First-principles data

rhombohedral Na₂MoBr₆ (R3̄, no. 148) (-4.5% uniaxial strain along [11-20]) was studied in r²SCAN+rVV10, where its lowest zone-centre optic mode frequency (negative when imaginary) equals 31.01 cm^-1.

monoclinic CsRb₂NbSe₃Te (Cm, no. 8) was studied in HSE06, where its lowest zone-centre optic mode frequency (negative when imaginary) equals 27.45 cm^-1.